Simulation summary

DFT-r2SCAN gives a sheet of Ta3VSe8 (C2/m) (2 layers) a density of states N(E) averaged over approximately EF ± 0.2 eV of 0.396 states/eV per atom.
DFT-PBEsol gives AlCuAg2(11-20) (P3m1) (5.7 Å thick film) (remark: doubtful) a density of states N(E) averaged over approximately EF ± 0.2 eV of 0.398 states/eV per atom.
r2SCAN+rVV10 predicts that MoGeSi (Fdd2) has a density of states N(E) averaged over approximately EF ± 0.2 eV of 0.236 states/eV per atom.
DFT-PBEsol gives VTa2C3 (Immm) a density of states N(E) averaged over approximately EF ± 0.2 eV of 0.423 states/eV per atom.